Simulation summary

At the transition-state theory on r2SCAN+rVV10 level, the reaction RuCp2 → C10H9Ru* + H* (by C-H scission, with the H going to the surface's N; RuCp2 = bis(cyclopentadienyl)ruthenium) at a full inhibitor layer of aniline (bound by aniline → C6H6N* + ½ H2; 4.5 per nm²) on bare TiN(100) surface (lateral cell area 1.78 nm², under 10 Pa of gas) (remark: not checked against measurements; from a constrained structure, not a true saddle; its electronic state is in doubt; with estimated vibrations) shows a log₁₀ of the Arrhenius prefactor for the surface reaction starting from the adsorbed state, in s⁻¹, at 250 °C of 12.8 and a log10 k_fwd (k_fwd in s⁻¹, adsorbed reactant) at 250 °C of -32.1.
At the rev-vdW-DF2 with HSE06 band edges level, Pt incorporated on the Mg sublattice (Pt_{Mg}) in MgO [No. 225] (each chemical potential set to the energy per atom of the pure element) (remark: not checked against measurements) shows a formation energy ΔEf with the Fermi level at the center of the bandgap of 7.45 eV and a thermodynamically stable charge state at EF = E_VBM + Eg/2 of 1 e.
According to ωB97X-D3(BJ), the reaction of WOF4 with CH3OH to form WO(CH3O)F3 and HF in the gas phase has a ΔS‡(298 K, 1 bar) relative to separated reactants on the singlet surface of -160.2 J/(mol K) and a ZPE contribution to ΔH‡ relative to the separated reactants on the singlet surface of -3.6 kJ mol⁻¹.
According to binary-encounter-Bethe (BEB) theory on Hartree-Fock orbitals with an ωB97M-V threshold, gaseous WOCl4 (name: tetrachlorooxotungsten) (remark: not checked against measurements; Hartree-Fock's electronic state may differ from DFT's) has an electron-impact ionisation rate coefficient for Maxwellian electrons at kT = 2 eV of 1.7e-16 m³/s, an electron-impact ionisation rate coefficient for Maxwellian electrons at kT = 3 eV of 1.9e-15 m³/s, an electron-impact ionisation rate coefficient for Maxwellian electrons at kT = 5 eV of 1.6e-14 m³/s and an electron-impact ionisation rate coefficient for Maxwellian electrons at kT = 10 eV of 9.9e-14 m³/s.
At the LAK on r2SCAN geometries level, an O atom (neighbours Zn at 2.06 Å (which has 4 O), Zn at 2.06 Å (4 O), In at 2.17 Å (5 O), In at 2.19 Å (5 O); 2.94 Å from the defect) at an O vacancy holding one H (charge 0; as H on metal; the missing O was bonded to 3 In and 1 Ga; nearest metals Ga at 2.2 Å, In at 2.4 Å, In at 2.5 Å, In at 2.6 Å and Zn at 3.1 Å) in amorphous oxide with a metal composition of In:Ga:Zn = 1:2:1 (remark: not checked against measurements; a learned potential made the glass; it may ionize in a larger cell; this form is never the stable one in HSE06) shows a ¹⁷O Fermi contact term of -106 MHz, a principal value of A(¹⁷O) with the smallest magnitude of -91.0 MHz, an intermediate-magnitude principal value of the ¹⁷O hyperfine tensor of -92.0 MHz and a ¹⁷O HFC tensor principal value of greatest magnitude of -135 MHz.
At the rev-vdW-DF2 level, the elementary step cyclo[CH2CH2CH2CH2CH2]* → cyclo[CH2CH2CH2CH2CH]* + H* over Si-terminated RhSi(011) (MnP structure, lattice parameters b < a < c) shows a C-H bond length in the transition state (breaking bond) of 1.52 Å, an absolute value of the transition-state imaginary frequency, frozen slab of 1046 cm^-1, a q_Bader(ads) at the TS of -0.32 e and a ΔZPE‡ (forward) of -0.13 eV.
At the rev-vdW-DF2 level, surface decomposition of CH3CHCH* to CH2CHCH* + H* on the Si termination of tetragonal-phase WSi2(112) shows a C-H bond length in the transition state (breaking bond) of 1.54 Å, an absolute value of the transition-state imaginary frequency, frozen slab of 809 cm^-1, a q_Bader(ads) at the TS of -1.16 e and a ΔZPE‡ (forward) of -0.15 eV.
According to one-shot HSE06 on r2SCAN+rVV10 orbitals and geometries, a freestanding (001)-oriented tetragonal HfO2 (P42/nmc) thin film with a thickness of 6 cation layers (indexed in a 3.6 × 3.6 × 5.2 Å basis, double-sided NH3 adsorption, 1 per side per 25 Å² cell) (remark: not checked against measurements; the film left that phase as it relaxed, and what it became depends on the search) has a surface excess energy per unit area relative to the parent crystal and gaseous NH3 at 0 K, averaged over both sides of 0.423 J/m², an excess energy over the bulk monoclinic (P21/c) polymorph and free NH3 molecules at 0 K of 267.4 meV per cation and an adsorption energy per NH3 relative to the bare film (negative if favorable) of -1.443 eV.
At the ωB97M-V//ωB97X-D3(BJ) level, TiI2⁺ formation from gaseous TiI3⁺ by neutral loss of I (remark: not checked against measurements; includes a large, rough spin-orbit shift; unsure, as CCSD(T) disagrees) shows an energy of dissociation at 0 K of 2.04 eV.
According to LDA on r2SCAN+rVV10 geometries, a free-standing (-101) film of 4 cation layers cut from monoclinic (P21/c) Hf0.5Zr0.5O2 (Hf and Zr in alternate planes, bare) (remark: not checked against measurements; the film left that phase as it relaxed, and what it became depends on the search) has a slab energy in excess of the bulk crystal divided by the total area of both surfaces of 1.471 J/m², an energy difference E − Em (m: bulk monoclinic P21/c phase) of 804.4 meV per cation and an abs. face-to-face vacuum-level offset of 0.00 eV.
At the harmonic transition-state theory on rev-vdW-DF2 level, the conversion of hexafluoroacetylacetonate and HCOOH to hexafluoroacetylacetone (enol) and HCOO on ruthenium (0001) (all species adsorbed) (Hhfac: hexafluoroacetylacetone (enol), hfac: hexafluoroacetylacetonate) (remark: this method missed its lab check on barriers; a lower minimum lies just before the saddle) shows a 200 °C forward rate constant per site at unit coverages, log10(k/s⁻¹) of 11.7, a 300 °C forward rate constant per site at unit coverages, log10(k/s⁻¹) of 11.8 and a 400 °C forward rate constant per site at unit coverages, log10(k/s⁻¹) of 11.9.
At the r2SCAN+rVV10 level, a C atom (in C3H9Si; bonded to 3 H and Si) of the adsorbed product of the step SiHMe3 → SiMe3* + H* on bare Mo(110) (coverage 0.89 per nm²) (remark: the product may have lower forms) shows a shortest C-H bond distance of 1.09 Å, a largest bonded C–H distance of 1.10 Å, a bonded C–Si distance of 1.89 Å and a vertical position with respect to the top non-H surface atom prior to adsorption of 3.5 Å.